Calculations on BiSnTi (space group Fddd, #70) with r2SCAN yield a stiffness matrix element C11 of 139 GPa, a stiffness matrix element C12 of 56.3 GPa, a stiffness matrix element C13 of 44.6 GPa, a stiffness matrix element C22 of 131 GPa, a stiffness matrix element C23 of 53.8 GPa and a stiffness matrix element C33 of 163 GPa.

With r2SCAN, we obtain for MoO3 (space group R3c, #161) a stiffness matrix element C11 of 69.3 GPa, a stiffness matrix element C12 of -11.6 GPa, a stiffness matrix element C13 of 21.6 GPa, a stiffness matrix element C33 of 153 GPa, a stiffness matrix element C44 of 15.0 GPa and a stiffness matrix element C14 of 11.3 GPa.

Calculations on Ag3CoZn4 (space group P4/mmm, #123) with r2SCAN yield a stiffness matrix element C11 of 145 GPa, a stiffness matrix element C12 of 91.2 GPa, a stiffness matrix element C13 of 103 GPa, a stiffness matrix element C33 of 121 GPa, a stiffness matrix element C44 of 69.0 GPa and a stiffness matrix element C66 of 62.7 GPa.

With r2SCAN, we obtain for PZnZr2 (space group P2_1/m, #11) a stiffness matrix element C44 of 138 GPa, a stiffness matrix element C55 of 83.1 GPa, a stiffness matrix element C66 of 80.1 GPa, a stiffness matrix element C15 of -22.8 GPa, a stiffness matrix element C25 of 14.4 GPa and a stiffness matrix element C35 of -2.2 GPa.

Calculations on Au4Ge2Sr (space group C2/m, #12) with r2SCAN yield a stiffness matrix element C46 of 0.3 GPa.

With r2SCAN, we obtain for YbPtAl (space group Pnma) a stiffness matrix element C11 of 145 GPa, a stiffness matrix element C12 of 88.5 GPa, a stiffness matrix element C13 of 70.9 GPa, a stiffness matrix element C22 of 149 GPa, a stiffness matrix element C23 of 97.2 GPa and a stiffness matrix element C33 of 149 GPa.

Calculations on BaCu2Zn5 (space group Immm, #71) with r2SCAN yield a stiffness matrix element C44 of 17.5 GPa, a stiffness matrix element C55 of 14.3 GPa and a stiffness matrix element C66 of 27.6 GPa.

With r2SCAN, we obtain for B10FeLa2 (space group Pbam, #55) a stiffness matrix element C44 of 134 GPa, a stiffness matrix element C55 of 133 GPa and a stiffness matrix element C66 of 201 GPa.

Calculations on Hf6PdSn (space group Pm-3, #200) with r2SCAN yield a stiffness matrix element C11 of 224 GPa, a stiffness matrix element C12 of 65.1 GPa and a stiffness matrix element C44 of 38.6 GPa.

Calculations on B2CrRh5Sc2 (space group P4/mbm, #127) with r2SCAN yield a stiffness matrix element C11 of 296 GPa, a stiffness matrix element C12 of 142 GPa, a stiffness matrix element C13 of 157 GPa, a stiffness matrix element C33 of 291 GPa, a stiffness matrix element C44 of 93.7 GPa and a stiffness matrix element C66 of 99.4 GPa.

Calculations on Mo5Nb6Ta (space group Cmmm, #65) with r2SCAN yield a stiffness matrix element C44 of 51.4 GPa, a stiffness matrix element C55 of 45.3 GPa and a stiffness matrix element C66 of 110 GPa.

Calculations on FOV (space group P2_1, #4) with r2SCAN+U yield a stiffness matrix element C11 of 204 GPa, a stiffness matrix element C12 of 144 GPa, a stiffness matrix element C13 of 127 GPa, a stiffness matrix element C22 of 208 GPa, a stiffness matrix element C23 of 129 GPa and a stiffness matrix element C33 of 330 GPa.

With r2SCAN, we obtain for Ge3Ru4Sc (space group I4/mmm, #139) a stiffness matrix element C11 of 341 GPa, a stiffness matrix element C12 of 191 GPa, a stiffness matrix element C13 of 128 GPa, a stiffness matrix element C33 of 379 GPa, a stiffness matrix element C44 of 68.6 GPa and a stiffness matrix element C66 of 137 GPa.

Calculations on As2MnZr6 (space group P-62m, #189) with r2SCAN yield a stiffness matrix element C11 of 207 GPa, a stiffness matrix element C12 of 85.5 GPa, a stiffness matrix element C13 of 83.3 GPa, a stiffness matrix element C33 of 140 GPa and a stiffness matrix element C44 of 79.2 GPa.

With r2SCAN, we obtain for NbW (space group P4/nmm) a stiffness matrix element C11 of 361 GPa, a stiffness matrix element C12 of 211 GPa, a stiffness matrix element C13 of 165 GPa, a stiffness matrix element C33 of 376 GPa, a stiffness matrix element C44 of 70.6 GPa and a stiffness matrix element C66 of 123 GPa.

Calculations on La8AuIn2 (space group C2/m) with r2SCAN yield a stiffness matrix element C44 of 19.0 GPa, a stiffness matrix element C55 of 10.1 GPa, a stiffness matrix element C66 of 16.5 GPa, a stiffness matrix element C15 of -3.3 GPa, a stiffness matrix element C25 of 4.9 GPa and a stiffness matrix element C35 of -5.0 GPa.

Calculations on Al4Fe3Ir (space group Pmmm, #47) with r2SCAN yield a stiffness matrix element C11 of 290 GPa, a stiffness matrix element C12 of 113 GPa, a stiffness matrix element C13 of 109 GPa, a stiffness matrix element C22 of 274 GPa, a stiffness matrix element C23 of -4.0 GPa and a stiffness matrix element C33 of 269 GPa.

Calculations on F6Ga2Mn (space group C2/c, #15) with r2SCAN+U (remark: elastically unstable) yield a stiffness matrix element C46 of 9.3 GPa.

Calculations on Mn3PdP2 (space group Pmc21) with r2SCAN yield a stiffness matrix element C11 of 158 GPa, a stiffness matrix element C12 of 74.5 GPa, a stiffness matrix element C13 of 53.4 GPa, a stiffness matrix element C22 of 180 GPa, a stiffness matrix element C23 of 56.2 GPa and a stiffness matrix element C33 of 158 GPa.

With r2SCAN, we obtain for CuGeNb (space group I4/mmm, #139) a stiffness matrix element C11 of 263 GPa, a stiffness matrix element C12 of 129 GPa, a stiffness matrix element C13 of 136 GPa, a stiffness matrix element C33 of 273 GPa, a stiffness matrix element C44 of 81.7 GPa and a stiffness matrix element C66 of 154 GPa.

With r2SCAN, we obtain for Mn3RhAl4 (space group P2/m) a stiffness matrix element C46 of -9.8 GPa.

With r2SCAN+rVV10, we obtain for anti-Th3P4-type Nd4Sb3 a stiffness matrix element C11 of 126 GPa, a stiffness matrix element C12 of 36.8 GPa and a stiffness matrix element C44 of 26.8 GPa.

With r2SCAN+rVV10, we obtain for PS3Se (space group P2_1/c, #14) a stiffness matrix element C11 of 17.7 GPa, a stiffness matrix element C12 of 10.1 GPa, a stiffness matrix element C13 of 10.3 GPa, a stiffness matrix element C22 of 23.9 GPa, a stiffness matrix element C23 of 13.3 GPa and a stiffness matrix element C33 of 23.4 GPa.

Calculations on AgSbSe (space group Pnma) with r2SCAN+rVV10 yield a stiffness matrix element C11 of 63.0 GPa, a stiffness matrix element C12 of 31.9 GPa, a stiffness matrix element C13 of 43.1 GPa, a stiffness matrix element C22 of 62.5 GPa, a stiffness matrix element C23 of 41.7 GPa and a stiffness matrix element C33 of 61.8 GPa.

Calculations on Ga4La2Pt3Rh (space group P-4m2, #115) with r2SCAN yield a stiffness matrix element C11 of 168 GPa, a stiffness matrix element C12 of 109 GPa, a stiffness matrix element C13 of 113 GPa, a stiffness matrix element C33 of 164 GPa, a stiffness matrix element C44 of 44.1 GPa and a stiffness matrix element C66 of 28.1 GPa.

Calculations on AlBaMgZn2 (space group I-4m2, #119) with r2SCAN yield a stiffness matrix element C11 of 88.4 GPa, a stiffness matrix element C12 of 15.1 GPa, a stiffness matrix element C13 of 32.3 GPa, a stiffness matrix element C33 of 61.5 GPa, a stiffness matrix element C44 of 33.9 GPa and a stiffness matrix element C66 of 19.1 GPa.

Calculations on AuSTe2Y4 (space group P2/m, #10) with r2SCAN+rVV10 yield a stiffness matrix element C11 of 119 GPa, a stiffness matrix element C12 of 41.0 GPa, a stiffness matrix element C13 of 51.5 GPa, a stiffness matrix element C22 of 119 GPa, a stiffness matrix element C23 of 53.8 GPa and a stiffness matrix element C33 of 104 GPa.

Calculations on CaF6Mn2 (space group P4_2/mnm, #136) with r2SCAN+U yield a stiffness matrix element C11 of 97.2 GPa, a stiffness matrix element C12 of 79.8 GPa, a stiffness matrix element C13 of 68.7 GPa, a stiffness matrix element C33 of 157 GPa, a stiffness matrix element C44 of 26.2 GPa and a stiffness matrix element C66 of 70.7 GPa.

With r2SCAN, we obtain for F8HfPd2 (space group C2/m, #12) a stiffness matrix element C44 of 15.0 GPa, a stiffness matrix element C55 of 9.7 GPa, a stiffness matrix element C66 of 11.4 GPa, a stiffness matrix element C15 of -22.0 GPa, a stiffness matrix element C25 of -0.8 GPa and a stiffness matrix element C35 of -16.0 GPa.

Calculations on Na3AlH6 (space group P21/c) with r2SCAN yield a stiffness matrix element C46 of 3.4 GPa.

With r2SCAN, we obtain for SnP2O7 (space group P-1) a stiffness matrix element C45 of 6.2 GPa, a stiffness matrix element C46 of 7.2 GPa and a stiffness matrix element C56 of -13.8 GPa.

With r2SCAN, we obtain for InTi4Zr (space group Cmmm, #65) a stiffness matrix element C44 of 61.0 GPa, a stiffness matrix element C55 of 91.8 GPa and a stiffness matrix element C66 of 68.2 GPa.